Calculated properties

PET-MAD-S 1.6+D3(BJ) (machine-learned potential) gives hexagonal zinc telluride in P63mc a single-crystal elastic constant C44 of 20.02 GPa, a VRH Poisson's ratio of 0.290, a longitudinal sound speed in the polycrystalline material of 3.780 km/s, a transverse acoustic velocity v_T in polycrystalline form of 2.056 km/s and a Debye temperature from elastic constants of 225.0 K. When ZnTe (F-43m) is measured, the Poisson's ratio is 0.3 and the longitudinal speed of sound is 3.8 km/s (298 K). When ZnTe (phase not stated) is measured, the Debye temperature is 220 K (calorimetric, T to 0 limit, from fit to heat capacity data).

PBEsol predicts that Mg2CdZnS4 in P3m1 has an E_form of -1.05 eV/atom.

PBE+D3(BJ) predicts that Sb4SSeTe4 in C2/m has an E_form of -0.20 eV/atom.

PBE0 predicts that ScBiAl2O6 in R3 (uniaxial [0001] strain of +1.6%) (remark: doubtful: the step to a band edge, which was taken from another method's bands, may not hold here) has a calculated bandgap of 5.04 eV.

PBE+U predicts that LuCr3Fe4O12 in C2/m has a volume per atom of 10.6 Å³ per atom.

PBEsol gives YGa3 in Pm-3m a volume per atom of 18.6 Å³ per atom.

PBE predicts that Hg2SeTe in P3m1 has a lowest zone-center optical phonon frequency (negative if imaginary) of 18.30 cm^-1.

PBE predicts that zinc-blende SiGe (+0.8% equibiaxial strain in (110)) has a volume per atom of 22.3 Å³ per atom.